First-principles data

CaCu2As2 [I4/mmm]; r2SCAN meta-GGA; nearest neighbours (Cu–As): 2.45 Å; nearest neighbours (Ca–As): 3.18 Å
MgCuSi2As4 [I-4]; r2SCAN meta-GGA; nearest neighbours (Si–As): 2.36 Å; nearest neighbours (Cu–As): 2.40 Å; nearest neighbours (Mg–As): 2.59 Å
RbZnInI4 [P21/m]; r2SCAN+rVV10; nearest neighbours (Zn–I): 2.58 Å; nearest neighbours (In–I): 3.47 Å; nearest neighbours (Rb–I): 3.57 Å
Ni4RhGa5 [P4/mmm]; r2SCAN meta-GGA; nearest neighbours (Ni–Ga): 2.49 Å; nearest neighbours (Rh–Ga): 2.59 Å
Ag6Zn3In [P21/m]; r2SCAN meta-GGA; nearest neighbours (Ag–Zn): 2.66 Å; nearest neighbours (Ag–Ag): 2.81 Å; nearest neighbours (Ag–In): 2.89 Å
BaReO4F [C2/m]; r2SCAN meta-GGA; nearest neighbours (Re–O): 1.72 Å; nearest neighbours (Re–F): 2.50 Å; nearest neighbours (Ba–F): 2.51 Å
BaNiPdAs2 [I-4m2]; r2SCAN meta-GGA; nearest neighbours (Ni–As): 2.44 Å; nearest neighbours (Pd–As): 2.44 Å; nearest neighbours (Ba–As): 3.50 Å
Cu3V4O12 [Im-3]; r2SCAN+U; nearest neighbours (V–O): 1.89 Å; nearest neighbours (Cu–O): 1.95 Å
TlGeAsO4 [P21/m]; r2SCAN+rVV10; nearest neighbours (Ge–O): 1.70 Å; nearest neighbours (As–O): 1.78 Å; nearest neighbours (Tl–O): 2.53 Å
Hf4Rh5In [P4/mmm]; r2SCAN meta-GGA; nearest neighbours (Hf–Rh): 2.76 Å; nearest neighbours (Rh–In): 2.84 Å
La8GeSb5 [I-4]; r2SCAN+rVV10; nearest neighbours (La–Ge): 3.08 Å; nearest neighbours (La–Sb): 3.21 Å
Ti11Co4Ga9 [Cmmm]; r2SCAN meta-GGA; nearest neighbours (Ti–Co): 2.46 Å; nearest neighbours (Co–Ga): 2.57 Å; nearest neighbours (Ti–Ga): 2.71 Å
Mg3Pd7 [C2/m]; r2SCAN meta-GGA; nearest neighbours (Mg–Pd): 2.65 Å; nearest neighbours (Pd–Pd): 2.75 Å
SrCa2LaS4 [P2/m]; r2SCAN meta-GGA; nearest neighbours (Ca–S): 2.86 Å; nearest neighbours (La–S): 2.94 Å; nearest neighbours (Sr–S): 2.97 Å
Rh2MoAl [P4/mmm]; r2SCAN meta-GGA; nearest neighbours (Rh–Al): 2.56 Å; nearest neighbours (Rh–Mo): 2.74 Å
Y3UZr2N6 [C2/m]; r2SCAN meta-GGA; nearest neighbours (U–N): 2.30 Å; nearest neighbours (Zr–N): 2.33 Å; nearest neighbours (Y–N): 2.44 Å
La3AtO7 [Cmcm]; r2SCAN meta-GGA; nearest neighbours (At–O): 2.15 Å; nearest neighbours (La–O): 2.36 Å
Ba5In2Ge [I4/mcm]; r2SCAN meta-GGA; nearest neighbours (In–In): 2.79 Å; nearest neighbours (Ba–In): 3.60 Å; nearest neighbours (Ba–Ge): 3.68 Å
AuCu3-type UIn3; r2SCAN meta-GGA; nearest neighbours (U–In): 3.27 Å
VMo5Al2 [P-4m2]; r2SCAN meta-GGA; nearest neighbours (V–Mo): 2.44 Å; nearest neighbours (Mo–Mo): 2.46 Å; nearest neighbours (Mo–Al): 2.72 Å
Li5CoF8 [Cmmm]; r2SCAN+U; nearest neighbours (Co–F): 1.84 Å; nearest neighbours (Li–F): 1.91 Å
Y3Mg3PtZn2 [P-62m]; r2SCAN meta-GGA; nearest neighbours (Mg–Pt): 2.75 Å; nearest neighbours (Mg–Zn): 2.89 Å; nearest neighbours (Y–Pt): 3.00 Å
SrHgBr4 [I41/a]; r2SCAN+rVV10; nearest neighbours (Hg–Br): 2.65 Å; nearest neighbours (Sr–Br): 3.11 Å
Pt2GeBi3 [Pm]; r2SCAN+rVV10; nearest neighbours (Pt–Ge): 2.51 Å; nearest neighbours (Pt–Bi): 2.71 Å